Simulation summary

At the MACE-MPA-0 (machine-learned potential) level, ZrIrCuIn (space group F-43m) shows a formation energy per atom of -0.41 eV atom⁻¹.

According to DFT-PBEsol, orthorhombic Ni4TiZrSi4 (space group Cmmm) has a formation energy per atom of -0.79 eV atom⁻¹.

At the r²SCAN+rVV10 level, ScAgCuSn (space group F-43m) shows a formation energy per atom of -0.29 eV atom⁻¹.

At the OFR2 level, rhombohedral ZnMg5Te3Se3 (space group R3) shows a formation energy per atom of -1.02 eV atom⁻¹.

According to DFT-r2SCAN, Cs3RbPd2H8 (space group P-4) has a formation energy per atom of -0.35 eV atom⁻¹.

According to optPBE-vdW, orthorhombic MoTi2Ge2Si4 (space group C222) has a formation energy per atom of -0.35 eV atom⁻¹.

According to LAK, tetragonal NiWZr2 (space group P4/mmm) (remark: doubtful: it includes the strain energy of another functional's geometry) has a formation energy per atom of 0.00 eV atom⁻¹.

Measurements on ZnTe (F-43m) find a formation enthalpy of -28.1 kcal/mol (298 K). At the DFT-r2SCAN level, rock salt zinc telluride shows a formation energy per atom of -0.23 eV atom⁻¹.

At the DFT-PBEsol level, trigonal TiSi2C3 (space group P3m1) shows a formation energy per atom of -0.14 eV atom⁻¹.

According to SCAN+rVV10, rhombohedral ordered Ga0.875Al0.125P (space group R3m) (remark: doubtful: it includes the strain energy of another functional's geometry) has a formation energy per atom of -0.49 eV atom⁻¹.

According to HSE06+D3(BJ), trigonal PtHf2S6 (space group P-3m1) has a formation energy per atom of -1.43 eV atom⁻¹.

At the rSCAN level, tetragonal Sn2ZnCdAs4 (space group I-4) (remark: doubtful: it includes the strain energy of another functional's geometry) shows a formation energy per atom of -0.23 eV atom⁻¹.